Computed values

HISS run on nitrogen substituting for oxygen in amorphous indium zinc oxide with In:Zn = 1:3, O site with nearest neighbors before doping at 1.93, 2.02, 2.03 Å (Zn) and 2.11 Å (In), EC − EF = 0, energies referred to ½N₂ and ½O₂ (remark: a learned potential made the glass; not checked against measurements, and a related check on crystals missed; one site in one model) finished: formation energy at charge +1 = 5.75 eV, formation energy at charge -1 = 3.42 eV
RPBE on rescaled r2SCAN geometries run on Ru (P63/mmc), free-standing 2.35 nm thick (10-10) film, 20 atomic layers, both faces Ru-terminated and cut 0.78 Å above the next layer, 300 K, current along [0001] (remark: not checked against measurements; functionals differ widely on its moments) finished: G_ball/W (ΔEF = -0.2 eV) = 36.4 G₀/nm, G_ball/W (ΔEF = -0.1 eV) = 34.6 G₀/nm, G_ball/W (ΔEF = +0.1 eV) = 32.3 G₀/nm, G_ball/W (ΔEF = +0.2 eV) = 34.6 G₀/nm
RPBE on r2SCAN+rVV10 geometries run on lone Mo atom on a substrate-free pristine 1T-ZrS₂ single layer (remark: not checked against measurements) finished: activation energy for penetration of the sheet from the site where it lands = 2.36 eV
DFT (r2SCAN) run on interstitial Cu atom in hydrogenated amorphous carbon (a-C:H) containing 36 at.% H, q = +1, midgap Fermi level, mean over the most stable site in each supercell (remark: not checked against measurements; the glass is a bond-switching model; the glass settled further in some cells) finished: E_sol vs. bulk Cu = 2.16 eV, E_sol (ref. free Cu atom) = -1.74 eV
DD-RSH-CAM run on alpha-Si₃N₄ (P31c), Nb dopant on a Si site, substitutional on Wyckoff letter c (multiplicity 6), nitrogen coordination number 4, mean neighbour distance 1.74 Å (remark: the carriers may be the host's own; a charge may not be stable; a further charge may be stable; this method missed its lab check) finished: lowest stable charge state = -4 e
DFT-LDA run on (Al, F) co-doped rutile TiO₂ with 1 Al replacing Ti and 1 F replacing O in 8 formula units, film orientation: (101), in-plane lattice: clamped to SnO₂, space group: P1, configuration: lowest in energy found, axes: ideal rutile cell (remark: the same calculation in PBEsol on the r2SCAN+rVV10 structure missed its lab check; for one orientation of the dopants) finished: ion-clamped dielectric constant in the a direction = 5.83, ε∞ (E ∥ b) = 5.80, high-frequency dielectric constant along c = 7.12
HSE06 + one-dimensional multiphonon theory run on 4H-SiC (P6₃mc), Rh at an interstitial site, total magnetic moment 1 μB for q = +2 and 2 μB for q = +1 (remark: the spin is unsure; the carrier changes its orbital on the way; from an extrapolated curve; such values missed their lab check badly, and real capture can be far faster) finished: σp (direct multiphonon, 300 K, q = +1) = 8.8e-20 cm², σp (direct multiphonon, 150 K, q = +1) = 8e-21 cm², σp (direct multiphonon, 450 K, q = +1) = 3.8e-19 cm², nonradiative hole capture coefficient at room temperature, direct multiphonon emission, for a centre initially in charge state +1 = 8e-13 cm³/s, thermal activation energy of σp near 300 K, hole capture by the defect in charge state +1 = 0.09 eV
r2SCAN+rVV10 run on short-circuited ZrB₂(0001)/Al₀.₇₅Sc₀.₂₅N(0001)/ZrB₂(0001) capacitor with a wurtzite film and Zr-terminated electrodes, 8 cation planes thick, ordered alloy with zigzag chains of the rarer cation, AlB2-type ZrB2 strained to fit the film, abrupt single-domain model, planes counted from the interface that the polarization points away from (remark: not checked against measurements) finished: out-of-plane component of the cation–anion relative polar displacement for cation layer 7 = 0.59 Å, out-of-plane component of the cation–anion relative polar displacement for cation layer 8 = 0.58 Å
DFT (r2SCAN) run on wurtzite GaN (P63mc), Si on Ga's site next to interstitial N, charge 0, Cs symmetry, local vibrational mode: the 5th highest of 11 (remark: may lie within the host's longitudinal optical band) finished: fraction of the mode's kinetic energy on an N atom 1.79 Å from the defect's Si (larger fraction of 2 such atoms) = 0.43, kinetic energy distribution (KED) fraction for the more weakly contributing of 2 N atoms located 1.79 Å from the defect Si = 0.18, mode kinetic energy fraction on the defect Si = 0.11, fraction of the mode's kinetic energy on one N atom 1.77 Å from the defect Si atom = 0.04, mode kinetic energy fraction on the defect N = 0.03
PBE0-D3(BJ)//ωB97X-D3(BJ) run on gas-phase dissociative electron attachment e⁻ + AlCl2(NHMe) → AlCl2⁻ + NHMe (remark: not checked against measurements) finished: thermochemical threshold at 0 K = 1.82 eV
LAK on r2SCAN geometries run on amorphous Ga-Zn-O with Ga:Zn = 5:1, O atom (neighbours Ga at 1.82 Å (which has 4 O), Ga at 1.87 Å (4 O), Ga at 2.00 Å (4 O); 2.22 Å from the defect) at an O vacancy (charge +1; the missing O was bonded to 2 Ga and 1 Zn; nearest metals Ga at 1.8 Å, Ga at 2.1 Å, Zn at 2.4 Å, Ga at 2.8 Å and Ga at 3.2 Å) (remark: not checked against measurements; a learned potential made the glass; this form is never the stable one in HSE06) finished: isotropic component of the ¹⁷O hyperfine tensor = -105 MHz, ¹⁷O hyperfine tensor eigenvalue closest to zero = -93.0 MHz, ¹⁷O hyperfine coupling Ayy (intermediate-magnitude principal value) = -93.0 MHz, principal ¹⁷O hyperfine coupling constant of largest magnitude = -127 MHz
scalar-relativistic PBE0 run on free pair of neutral boron and rhenium atoms, lowest-energy state found, zero impact parameter, as a function of c.m. collision energy (remark: not checked against measurements) finished: r_min(E = 1000 eV) = 0.4168 Å, r_min(E = 3000 eV) = 0.2723 Å